Ta on Hf's site near the interface of amorphous HfO2 on amorphous SiO2, 0.1 Å into the amorphous HfO2 from interface 2, at a site bonded to 7 O
functional: DFT-HSE06
remark: one site in one model; this method missed its lab check
isotropic Ta-181 hyperfine coupling constant of the atom with the largest spin density, charge state -4: 321.7 MHz

AlTi2C (P6_3/mmc), indium interstitial defect
functional: DFT-r2SCAN
remark: not checked against measurements; it pushes an atom of Al off its site
heat of solution of In from bulk indium: 0.81 eV

monoclinic HfO2 (P2_1/c), carbon-lanthanum pair (C_O–La_Hf), O site surrounded by 4 Hf atoms averaging 2.20 Å away, m_tot(q = -1) = 0 μB, m_tot(q = -2) = 1 μB, q = -1 not in its ground-state configuration
functional: HISS
remark: a lower electronic state was found; such values missed their lab check
0 K emission peak width (FWHM) for capture of a CBM electron by the -1 charge state: 0.48 eV

planar-constrained hexagonal h-GaN with 8.33% of the cations replaced by Li and 16.7% by Si, unstressed, disorder represented by a single Ga36Si8Li4N48 quasirandom cell
functional: DFT-r2SCAN
remark: not checked against measurements
a-axis lattice constant: 3.275 Å
c: 4.605 Å

Au diffusion along the coincidence interface of Cu(111) with Ti-terminated TiN(111), matched at 4:3 surface cells, rotated by 30°, TiN strained by -2.4% and -2.4%
functional: RPBE
remark: the same calculation in r2SCAN missed its lab check; an idealized interface
Au_Cu–V_Cu pair migration barrier along [-101]: 0.60 eV
Au_Cu–V_Cu pair migration barrier along [1-21]: 0.60 eV

w-AlN, germanium-sulfur pair (Ge_Al–S_N), charge -1, spin 1/2, about Cs symmetry, nucleus: Al with 4 N at 1.86 to 1.91 Å, 3.18 Å from the atom with the most spin, mean of 2 alike
functional: DFT-HSE06
remark: the isotropic part lacks core polarization
smallest-magnitude principal component of A(²⁷Al): 7.52 MHz
aluminum-27 A-tensor principal value ranked second by magnitude: 8.09 MHz
aluminum-27 A-tensor principal value with the largest magnitude: 9.27 MHz

intermediate of the gas-phase protolysis ScCp3 + N2H4 → Sc(NH2NH)Cp2 + CpH, total spin 0, its only reacting bonds being the reactant-side H-N and the product-side Sc-N
functional: ωB97X-D3(BJ)
H-C internuclear distance for the bond formed in going from reactants to products: 2.06 Å
H-C MBO (bond formed on reaction): 0.15

a-In–Ga–Zn–O with cation ratio In:Ga:Zn = 2:1:3, Zn atom (bonded to 4 O; 3.25 Å from the defect) at an O vacancy (charge +2; the missing O was bonded to 3 In and 1 Zn; nearest metals In at 2.2 Å, Zn at 2.4 Å, In at 2.4 Å, In at 2.5 Å and Zn at 2.8 Å)
functional: DFT-r2SCAN
remark: not checked against measurements; a learned potential made the glass; without the cell's charged background, about 0.2 eV higher per unit of positive charge; with the core hole its sign may differ
initial-state Zn 1s core-level shift (CLS) from the mean Zn binding energy in the defect-free film: 0.18 eV
initial-state Zn 1s core-level binding energy shift relative to the same atom in the defect-free structure: 0.31 eV

gaseous TiH(NHMe)3, name: hydridotris(methylamido)titanium
functional: binary-encounter-Bethe (BEB) theory on G0W0 levels//ωB97X-D3(BJ)
remark: not checked against measurements
rate coefficient for ionization by electron impact (Maxwell–Boltzmann distribution, k_BT_e = 2 eV): 8.5e-16 m³/s
rate coefficient for ionization by electron impact (Maxwell–Boltzmann distribution, k_BT_e = 3 eV): 5.9e-15 m³/s
rate coefficient for ionization by electron impact (Maxwell–Boltzmann distribution, k_BT_e = 5 eV): 3.4e-14 m³/s
rate coefficient for ionization by electron impact (Maxwell–Boltzmann distribution, k_BT_e = 10 eV): 1.6e-13 m³/s

the reaction SiCl3OH* → SiCl3* + OH* on Si-terminated Mo3Si(110) precovered with 11.8 O per nm², 1.35 nm² cell
functional: r2SCAN+rVV10//rev-vdW-DF2
remark: the same calculation in rev-vdW-DF2 missed its lab check on clean surfaces' barriers; the surface itself rearranges; it may split as it lands; the layer has a lower arrangement that the search missed; only an estimate, as no saddle converged
activation barrier relative to the adsorbed reactant: 1.91 eV

F-adsorbed Si(111) (θ = 5.2 F/nm², clean starting surface: 2×2 with adatoms and rest atoms), removal of one surface atom as SiF4(g), in-plane supercell area: 1.53 nm2
functional: rev-vdW-DF2//r2SCAN+rVV10
remark: not checked against measurements; a rebuilt layer, which a real surface needn't reach; an upper bound
energy of removal at the most favourable site found, using surface ligands where any are needed: 2.33 eV

(111)-oriented bixbyite Y2O3 fluorinated to 3.1 bridging F per nm² and then covered with 1.0 adsorbed HF per nm², removal of one surface atom as YF3(g), in-plane supercell area: 1.94 nm2
functional: rev-vdW-DF2//r2SCAN+rVV10
remark: not checked against measurements; an upper bound
energy of removal at the most favourable site found, using surface ligands where any are needed: 7.66 eV